| Crystal | System | Functional | Remark | Shortest pseudocubic lattice parameter [Å] | b_pc (a_pc ≤ b_pc ≤ c_pc) [Å] | Maximum pseudocubic lattice parameter [Å] |
|---|---|---|---|---|---|---|
| tetragonal (P42/nmc) Hf0.5Zr0.5O2 with Gd on 12.5% of the cation sites, Ti on 6.25% of the cation sites and compensating vacancies on 3.12% of the O sites | stress-free, one quasi-random Hf13Zr13Gd4Ti2O62 cell | HSE06 | not checked against measurements; the tetragonal cell is distorted, and is tetragonal only on average | 5.113 | 5.130 | 5.215 |
| antipolar orthorhombic HfO₂ (space group Pbca) with substitutional tin at 6.25% of cation sites and charge-uncompensated vacancies at 3.12% of O sites | stress-free, Hf₃₀Sn₂O₆₂ SQS supercell, one configuration | LDA | not checked against measurements | 4.930 | 5.026 | 5.182 |
| Cd-doped m-Hf₀.₅Zr₀.₅O₂ (P21/c), 6.25 cat% Cd, with 3.12% compensating O vacancies | stress-free, Hf₁₅Zr₁₅Cd₂O₆₂ SQS supercell, one configuration | r²SCAN+rVV10 | not checked against measurements | 5.120 | 5.213 | 5.294 |
| monoclinic (P21/c) ZrO₂ where Ta occupies 12.5% of the cation sites and N occupies 6.25% of the anion sites | stress-free, Zr₂₈Ta₄O₆₀N₄ SQS supercell, one configuration | GGA-PBEsol | not checked against measurements | 5.110 | 5.180 | 5.292 |
| tetragonal (P42/nmc) ZrO2 with Y on 6.25% of the cation sites and compensating vacancies on 1.56% of the O sites, with the dopants filling adjacent cation planes in turn, normal to the polar phase's c axis | stress-free, Zr30Y2O63 cell | r²SCAN+rVV10 | - | 5.097 | 5.101 | 5.185 |
| Ce-substituted Hf₀.₅Zr₀.₅O₂ with the tetragonal P42/nmc structure and an Ce cation fraction of 6.25% | epitaxially strained to the (111) plane of the polar phase at +1% biaxial strain, in its own lowest-energy orientation, single Hf₁₅Zr₁₅Ce₂O₆₄ SQS | LDA | not checked against measurements | 5.054 | 5.061 | 5.156 |
| Ga-doped m-ZrO₂ (P21/c), 6.25 cat% Ga, with 1.56% compensating O vacancies | epitaxially strained to the (001) plane of the polar phase at 0% biaxial strain, in its own lowest-energy orientation, single Zr₃₀Ga₂O₆₃ SQS | r²SCAN | not checked against measurements | 5.062 | 5.281 | 5.314 |
| P42/nmc-phase Hf₀.₅Zr₀.₅O₂ whose cation sites are 6.25% Mg and whose O sites are 3.12% vacant, the vacancies compensating the dopant | epitaxially strained to the (001) plane of the polar phase at -2% biaxial strain, in its own lowest-energy orientation, single Hf₁₅Zr₁₅Mg₂O₆₂ SQS | LDA | not checked against measurements | 4.902 | 5.063 | 5.106 |
| Gd-doped m-ZrO₂ (P21/c), 18.8 cat% Gd, with 4.69% compensating O vacancies | stress-free, Zr₂₆Gd₆O₆₁ SQS supercell, one configuration | r²SCAN+rVV10 | not checked against measurements | 5.217 | 5.246 | 5.351 |
| antipolar Pbca phase of HfO₂ with 6.25% of the cations replaced by La, another 6.25% by Sc and 3.12% of the O atoms removed for charge compensation | stress-free, Hf₂₈La₂Sc₂O₆₂ SQS supercell, one configuration | LDA | not checked against measurements | 4.966 | 5.051 | 5.195 |
| Ga-doped m-ZrO₂ (P21/c), 12.5 cat% Ga, with 3.12% compensating O vacancies | stress-free, Zr₂₈Ga₄O₆₂ SQS supercell, one configuration | LDA | not checked against measurements | 5.032 | 5.153 | 5.198 |
| antipolar Pbca-Hf₀.₅Zr₀.₅O₂ with 6.25% of the host cations replaced by silicon | epitaxially strained to the (001) plane of the polar phase at +3% biaxial strain, in its own lowest-energy orientation, single Hf₁₅Zr₁₅Si₂O₆₄ SQS | r²SCAN+rVV10 | not checked against measurements | 4.875 | 5.173 | 5.453 |